{"formula": "cubic Si", "sg": "Ia-3", "xc": "r²SCAN, with a whole hole", "cross-section at the first peak of the Si K edge with a whole hole [Mb]": 0.173, "first peak of the Si K edge with a whole hole [eV]": 1841.9, "first inflection of the Si K edge with a whole hole [eV]": 1839.4, "tallest peak of the Si K edge with a whole hole [eV]": 1841.9}